Q: What does HSE06 give for CeOF (space group No. 129)?
A: The calculated least direct gap is 3.93 eV.

Task: estimate the HSE06 result for Na2H(BH4) (space group Pc).
Answer: calculated least direct gap 5.34 eV

Q: What does r²SCAN+rVV10 give for Mg(ClO<sub>3</sub>)<sub>2</sub>·2H<sub>2</sub>O (space group No. 14)?
A: The calculated least direct gap is 6.08 eV.

Task: estimate the HSE06 result for NaCuSe (space group P4/nmm).
Answer: calculated least direct gap 1.19 eV and density 4.80 g/cm³

Task: estimate the r²SCANh result for HgNa<sub>2</sub>O<sub>2</sub> (space group No. 139).
Answer: calculated least direct gap 2.89 eV, density 6.10 g/cm³ and energy above competing phases -142 meV/atom

Q: What does r²SCAN+rVV10 give for YH<sub>2</sub>Cl (space group No. 11)?
A: The calculated least direct gap is 3.54 eV.

Q: What does HSE06 give for PdAgKF<sub>6</sub> (space group No. 216)?
A: The calculated least direct gap is 3.77 eV.

Task: estimate the HSE06 result for Re<sub>3</sub>KO<sub>2</sub>N<sub>4</sub> (space group No. 38).
Answer: calculated least direct gap 1.11 eV